DFT results

| formula | system | functional | remark | result |
|---|---|---|---|---|
| interstitial H in amorphous In-Ga-Zn oxide (In:Ga:Zn = 1:4:1) | 174-atom sample no. 6 | HSE06 (relaxed in HSE06) + transition-state theory with r2SCAN prefactors | a learned potential made the glass; the activation energy is too high, to judge by measurements | defect diffusivity at 100 °C in charge state +1, as log10(D in cm²/s) -19.3; defect diffusivity at 200 °C in charge state +1, as log10(D in cm²/s) -15.4; defect diffusivity at 300 °C in charge state +1, as log10(D in cm²/s) -12.9; defect diffusivity at 400 °C in charge state +1, as log10(D in cm²/s) -11.1 |
| H_i in a-In-Ga-Zn-O (In:Ga:Zn = 4:1:1) | number of atoms: 174, sample index: 7 | r2SCAN + transition-state theory | a learned potential made the glass; the activation energy is too high, to judge by measurements; corrected for the glass's own relaxation | defect diffusivity at 100 °C in charge state +1, as log10(D in cm²/s) -13.4; defect diffusivity at 200 °C in charge state +1, as log10(D in cm²/s) -11.2; defect diffusivity at 300 °C in charge state +1, as log10(D in cm²/s) -9.7; defect diffusivity at 400 °C in charge state +1, as log10(D in cm²/s) -8.7 |
| H interstitial in amorphous In-Si-O (In:Si = 14:1) | number of atoms: 152, sample index: 2 | r2SCAN + transition-state theory | a learned potential made the glass; the activation energy is too high, to judge by measurements on In-Ga-Zn oxides | defect diffusivity at 100 °C in charge state +1, as log10(D in cm²/s) -17.1; defect diffusivity at 200 °C in charge state +1, as log10(D in cm²/s) -13.9; defect diffusivity at 300 °C in charge state +1, as log10(D in cm²/s) -11.9; defect diffusivity at 400 °C in charge state +1, as log10(D in cm²/s) -10.4 |
| interstitial H in amorphous In-Sn-Zn oxide (In:Sn:Zn = 1:1:1) | 150-atom sample no. 5 | HSE06 (relaxed in HSE06) + transition-state theory with r2SCAN prefactors | a learned potential made the glass; the activation energy is too high, to judge by measurements on In-Ga-Zn oxides | defect diffusivity at 100 °C in charge state +1, as log10(D in cm²/s) -19.1; defect diffusivity at 200 °C in charge state +1, as log10(D in cm²/s) -15.1; defect diffusivity at 300 °C in charge state +1, as log10(D in cm²/s) -12.6; defect diffusivity at 400 °C in charge state +1, as log10(D in cm²/s) -10.8 |
| H_i in a-In-Ga-Zn-O (In:Ga:Zn = 3:1:2) | number of atoms: 168, sample index: 3 | DD-PBE0 + transition-state theory with r2SCAN prefactors | a learned potential made the glass; the activation energy is too high, to judge by measurements; corrected for the glass's own relaxation | defect diffusivity at 100 °C in charge state +1, as log10(D in cm²/s) -18.4; defect diffusivity at 200 °C in charge state +1, as log10(D in cm²/s) -14.7; defect diffusivity at 300 °C in charge state +1, as log10(D in cm²/s) -12.3; defect diffusivity at 400 °C in charge state +1, as log10(D in cm²/s) -10.7 |
| H interstitial in amorphous Ga-Zn-O (Ga:Zn = 1:2) | sample average | r2SCAN + transition-state theory | a learned potential made the glass; the activation energy is too high, to judge by measurements | defect diffusivity at 100 °C in charge state +1, as log10(D in cm²/s) -18.2 |
| oxygen vacancy in 2:3:1 amorphous In-Ga-Zn oxide (In:Ga:Zn cation ratio) | number of atoms: 174, sample index: 2 | HISS + transition-state theory with r2SCAN prefactors | a learned potential made the glass; not checked against measurements; corrected for the glass's own relaxation | defect diffusivity at 100 °C in charge state +2, as log10(D in cm²/s) -31.7 |
| hydrogen interstitial in a-Ga2O3 | number of atoms: 180, sample index: 8 | r2SCAN + transition-state theory | a learned potential made the glass; the activation energy is too high, to judge by measurements | trap-limited defect diffusivity at 100 °C as log10(D in cm²/s), E_F at the CBM, trapping in charge state -1 -18.3; trap-limited defect diffusivity at 200 °C as log10(D in cm²/s), E_F at the CBM, trapping in charge state -1 -14.7; trap-limited defect diffusivity at 300 °C as log10(D in cm²/s), E_F at the CBM, trapping in charge state -1 -12.4; trap-limited defect diffusivity at 400 °C as log10(D in cm²/s), E_F at the CBM, trapping in charge state -1 -10.8 |